DFT results

bare amorphous InGaZnO4 substrate, Zn atom (bonded to 2 C, and to O and Zn of the surface) of intact adsorbed ZnEt2, coverage 0.86 × 10¹⁴ cm⁻² | r²SCAN on r²SCAN+rVV10 geometries (remark: one small patch, and a learned potential made the glass; at best metastable, as a reacted form is lower) | ground-state partial charge on Zn from Bader analysis 0.90 e | atoms-in-molecules (AIM) charge on Zn with the core vacancy present and its charge counted 1.44 e | Bader electrons gained by the adsorbate upon core-hole creation (overestimates the charge transfer) 0.22